DFT results

According to r²SCAN, MgCuAu2 in Fm-3m, No. 225 has a Cu 3d orbital occupancy per atom of 9.8, a Cu 3d-band center vs. EF (occupied states) of -2.52 eV, an Au 5d orbital occupancy per atom of 9.8 and an Au 5d-band center vs. EF (occupied states) of -4.95 eV. According to r²SCAN, Tl2Ni3S4 in Fmmm, No. 69 has a Tl 6s orbital occupancy per atom of 1.9, a normalized first moment of the occupied Tl 6s projected density of states about the VBM of -5.02 eV, a Tl 6p orbital occupancy per atom of 1.0, a Ni 3d orbital occupancy per atom of 8.7, a normalized first moment of the occupied Ni 3d projected density of states about the VBM of -1.63 eV and a S 3p orbital occupancy per atom of 4.6. At the r2SCAN+U level, Ga2V3O8 in C2/c, No. 15 shows a Ga 4s orbital occupancy per atom of 0.5, a normalized first moment of the occupied Ga 4s projected density of states about the VBM of -7.66 eV, a Ga 4p orbital occupancy per atom of 0.7, a normalized first moment of the occupied Ga 4p projected density of states about the VBM of -5.71 eV, a V 3d orbital occupancy per atom of 3.0 and a normalized first moment of the occupied V 3d projected density of states about the VBM of -3.02 eV. According to r²SCAN, Ba5Ge2As in I4/mcm, No. 140 has an As 4s orbital occupancy per atom of 1.8, an As 4s-band center vs. EF (occupied states) of -10.11 eV, an As 4p orbital occupancy per atom of 4.9 and an As 4p-band center vs. EF (occupied states) of -2.15 eV. According to r2SCAN+rVV10, Sr2InGaSe5 in Cmc21 has a Se 4p orbital occupancy per atom of 4.9 and a normalized first moment of the occupied Se 4p projected density of states about the VBM of -1.76 eV. According to r²SCAN, CsGaBP2O8(OH) in P21/c, No. 14 has a Cs 5p orbital occupancy per atom of 6.0, a normalized first moment of the occupied Cs 5p projected density of states about the VBM of -5.49 eV, a Ga 4s orbital occupancy per atom of 0.5, a normalized first moment of the occupied Ga 4s projected density of states about the VBM of -7.32 eV, a Ga 4p orbital occupancy per atom of 0.8 and a normalized first moment of the occupied Ga 4p projected density of states about the VBM of -5.07 eV. At the r²SCAN level, Pd6AuBi2 in C2/m, No. 12 shows a Pd 4d orbital occupancy per atom of 9.4, a Pd 4d-band center vs. EF (occupied states) of -2.57 eV, an Au 5d orbital occupancy per atom of 9.7, an Au 5d-band center vs. EF (occupied states) of -4.30 eV, a Bi 6s orbital occupancy per atom of 1.8 and a Bi 6s-band center vs. EF (occupied states) of -11.14 eV. At the r²SCAN level, Y3Pd7Ge4 in C2/m, No. 12 shows an Y 4d orbital occupancy per atom of 2.0, an Y 4d-band center vs. EF (occupied states) of -2.71 eV, a Pd 4d orbital occupancy per atom of 9.3, a Pd 4d-band center vs. EF (occupied states) of -3.45 eV, a Ge 4s orbital occupancy per atom of 1.4 and a Ge 4s-band center vs. EF (occupied states) of -9.25 eV. According to r²SCAN, Ba2La2O5 in Pnma has an O 2p orbital occupancy per atom of 5.0 and a normalized first moment of the occupied O 2p projected density of states about the VBM of -1.44 eV. At the r²SCAN level, Zr6Fe5Co in Immm, No. 71 shows a Zr 4d orbital occupancy per atom of 3.2, a Zr 4d-band center vs. EF (occupied states) of -2.21 eV, a Fe 3d orbital occupancy per atom of 6.9, a Fe 3d-band center vs. EF (occupied states) of -1.65 eV, a Co 3d orbital occupancy per atom of 7.8 and a Co 3d-band center vs. EF (occupied states) of -2.32 eV. According to r²SCAN, Co3Cu2Al8 in Cmmm, No. 65 has a Co 3d orbital occupancy per atom of 8.1, a Co 3d-band center vs. EF (occupied states) of -1.71 eV, a Cu 3d orbital occupancy per atom of 9.7, a Cu 3d-band center vs. EF (occupied states) of -4.27 eV, an Al 3p orbital occupancy per atom of 2.2 and an Al 3p-band center vs. EF (occupied states) of -3.71 eV. According to r²SCAN, Sc2Zr8O19 in P-4m2, No. 115 has a Sc 3d orbital occupancy per atom of 1.2, a normalized first moment of the occupied Sc 3d projected density of states about the VBM of -2.91 eV, a Zr 4d orbital occupancy per atom of 1.7, a normalized first moment of the occupied Zr 4d projected density of states about the VBM of -3.70 eV, an O 2p orbital occupancy per atom of 4.9 and a normalized first moment of the occupied O 2p projected density of states about the VBM of -2.61 eV. According to r2SCAN+U, MgW4O12 in P1, No. 1 has a W 5d orbital occupancy per atom of 3.1, a normalized first moment of the occupied W 5d projected density of states about the VBM of -6.00 eV, an O 2p orbital occupancy per atom of 4.9 and a normalized first moment of the occupied O 2p projected density of states about the VBM of -4.79 eV. At the r²SCAN level, Ca3Pt2As3 in Cmcm, No. 63 shows a Pt 5d orbital occupancy per atom of 9.2, a Pt 5d-band center vs. EF (occupied states) of -3.30 eV, an As 4s orbital occupancy per atom of 1.7, an As 4s-band center vs. EF (occupied states) of -11.29 eV, an As 4p orbital occupancy per atom of 4.2 and an As 4p-band center vs. EF (occupied states) of -3.27 eV. According to r2SCAN+rVV10, Cs2PtI2Cl4 in I4/mmm, No. 139 has a Cs 5p orbital occupancy per atom of 6.0, a normalized first moment of the occupied Cs 5p projected density of states about the VBM of -7.38 eV, a Pt 5d orbital occupancy per atom of 8.4, a normalized first moment of the occupied Pt 5d projected density of states about the VBM of -2.91 eV, an I 5p orbital occupancy per atom of 5.1 and a normalized first moment of the occupied I 5p projected density of states about the VBM of -1.75 eV. According to r²SCAN, TaCr2B6 in P6/mmm, No. 191 has a Ta 5d orbital occupancy per atom of 3.9, a Ta 5d-band center vs. EF (occupied states) of -4.87 eV, a Cr 3d orbital occupancy per atom of 5.0, a Cr 3d-band center vs. EF (occupied states) of -2.91 eV, a B 2p orbital occupancy per atom of 2.6 and a B 2p-band center vs. EF (occupied states) of -6.14 eV. According to r²SCAN, Ba3AuIn in Fmmm, No. 69 has an In 5p orbital occupancy per atom of 3.1 and an In 5p-band center vs. EF (occupied states) of -1.00 eV. At the r²SCAN level, Sc2FeGa3 in P-1, No. 2 shows a Ga 4p orbital occupancy per atom of 2.5 and a Ga 4p-band center vs. EF (occupied states) of -2.96 eV. According to r2SCAN+U, Mn5Ti(PO4)6 in P1, No. 1 has an O 2p orbital occupancy per atom of 5.1 and a normalized first moment of the occupied O 2p projected density of states about the VBM of -3.80 eV. At the r²SCAN level, TlPrMo2O8 in P4/nnc shows a Mo 4d orbital occupancy per atom of 3.4, a normalized first moment of the occupied Mo 4d projected density of states about the VBM of -3.79 eV, an O 2p orbital occupancy per atom of 4.7 and a normalized first moment of the occupied O 2p projected density of states about the VBM of -2.08 eV. At the r²SCAN level, HfRh5Ge in P4/mmm, No. 123 shows a Hf 5d orbital occupancy per atom of 2.8, a Hf 5d-band center vs. EF (occupied states) of -2.71 eV, a Rh 4d orbital occupancy per atom of 8.3, a Rh 4d-band center vs. EF (occupied states) of -2.47 eV, a Ge 4s orbital occupancy per atom of 1.3 and a Ge 4s-band center vs. EF (occupied states) of -9.58 eV. At the r2SCAN+U level, MgV6O14(OH)2·2H2O in P1, No. 1 shows a V 3d orbital occupancy per atom of 2.9, a normalized first moment of the occupied V 3d projected density of states about the VBM of -4.44 eV, an O 2p orbital occupancy per atom of 4.8, a normalized first moment of the occupied O 2p projected density of states about the VBM of -4.07 eV, a H 1s orbital occupancy per atom of 0.3 and a normalized first moment of the occupied H 1s projected density of states about the VBM of -7.88 eV. At the r2SCAN+U level, Ca2InMoO6 in C2/m, No. 12 shows an O 2p orbital occupancy per atom of 5.1 and a normalized first moment of the occupied O 2p projected density of states about the VBM of -3.44 eV. According to r²SCAN, yttrium oxytungstate in P2/c, No. 13 has an Y 4d orbital occupancy per atom of 1.1, a normalized first moment of the occupied Y 4d projected density of states about the VBM of -2.63 eV, a W 5d orbital occupancy per atom of 3.0, a normalized first moment of the occupied W 5d projected density of states about the VBM of -4.14 eV, an O 2p orbital occupancy per atom of 4.9 and a normalized first moment of the occupied O 2p projected density of states about the VBM of -2.03 eV. According to r²SCAN, Zn2Ga5Al2 in P-1 has a Zn 3d orbital occupancy per atom of 9.9, a Zn 3d-band center vs. EF (occupied states) of -7.84 eV, a Ga 4s orbital occupancy per atom of 1.2, a Ga 4s-band center vs. EF (occupied states) of -5.88 eV, a Ga 4p orbital occupancy per atom of 2.1 and a Ga 4p-band center vs. EF (occupied states) of -4.13 eV. At the r²SCAN level, Ni2Pt3Zn4 in C2/m, No. 12 shows a Ni 3d orbital occupancy per atom of 9.0, a Ni 3d-band center vs. EF (occupied states) of -1.47 eV, a Pt 5d orbital occupancy per atom of 9.3, a Pt 5d-band center vs. EF (occupied states) of -3.51 eV, a Zn 3d orbital occupancy per atom of 10 and a Zn 3d-band center vs. EF (occupied states) of -7.46 eV. According to r²SCAN, Ti3Ni12Sb in P4/mmm, No. 123 has a Ti 3d orbital occupancy per atom of 2.9, a Ti 3d-band center vs. EF (occupied states) of -3.03 eV, a Ni 3d orbital occupancy per atom of 8.9, a Ni 3d-band center vs. EF (occupied states) of -2.33 eV, a Sb 5s orbital occupancy per atom of 1.6 and a Sb 5s-band center vs. EF (occupied states) of -11.16 eV. At the r²SCAN level, Hf3Ge in I-4, No. 82 shows a Hf 5d orbital occupancy per atom of 3.0, a Hf 5d-band center vs. EF (occupied states) of -1.54 eV, a Ge 4s orbital occupancy per atom of 1.3, a Ge 4s-band center vs. EF (occupied states) of -9.15 eV, a Ge 4p orbital occupancy per atom of 3.1 and a Ge 4p-band center vs. EF (occupied states) of -3.03 eV. At the r²SCAN level, BaLuGe4N7 in P63mc, No. 186 shows a Ba 5p orbital occupancy per atom of 5.9, a normalized first moment of the occupied Ba 5p projected density of states about the VBM of -11.53 eV, a Lu 5d orbital occupancy per atom of 1.4, a normalized first moment of the occupied Lu 5d projected density of states about the VBM of -2.82 eV, a Lu 4f orbital occupancy per atom of 14 and a normalized first moment of the occupied Lu 4f projected density of states about the VBM of -2.31 eV. At the r2SCAN+rVV10 level, ordered Y2SbTe0.5Se0.5 in P2/m, No. 10 shows a Te 5s orbital occupancy per atom of 1.6, a Te 5s-band center vs. EF (occupied states) of -12.90 eV, a Te 5p orbital occupancy per atom of 4.5, a Te 5p-band center vs. EF (occupied states) of -4.57 eV, a Se 4p orbital occupancy per atom of 4.7 and a Se 4p-band center vs. EF (occupied states) of -4.90 eV. According to r²SCAN, Na2AsS2 in C2/m has an As 4s orbital occupancy per atom of 1.7, an As 4s-band center vs. EF (occupied states) of -11.91 eV, an As 4p orbital occupancy per atom of 3.0, a S 3p orbital occupancy per atom of 4.9 and a S 3p-band center vs. EF (occupied states) of -3.62 eV. According to r2SCAN+rVV10, Cu2WTe4 in I-42m, No. 121 has a Cu 3d orbital occupancy per atom of 9.7, a normalized first moment of the occupied Cu 3d projected density of states about the VBM of -2.97 eV, a W 5d orbital occupancy per atom of 5.1, a normalized first moment of the occupied W 5d projected density of states about the VBM of -2.96 eV, a Te 5s orbital occupancy per atom of 1.8 and a normalized first moment of the occupied Te 5s projected density of states about the VBM of -11.34 eV.